When Ni6TiSi3Ge (No. 38) is calculated with GGA-PBEsol, the density of states within about 0.4 eV of the Fermi level is 0.551 states/eV per atom and the energy of mixing from Ni6TiGe4 and Ni6TiSi4 in the P-6m2 structure is -5.808 meV/atom.

When V substituting for Ti in Ti3Zn3N (Fd-3m) (1 in 12) is calculated with HSE, the density of states within about 0.4 eV of the Fermi level is 0.460 states/eV per atom.